DFT results

Formula; Symmetry; Functional; Density of states at the Fermi level with spin-orbit coupling [per eV per atom]
Ti6AuIn; Pm-3; r²SCAN; 0.94